Task: estimate the DFT (PBEsol) result for CsLiI2 [P4/nmm, No. 129].
Answer: static permittivity 8.1

Task: estimate the r2SCAN meta-GGA result for Na2MgSiSe4 [I-42m, No. 121].
Answer: static permittivity 12.9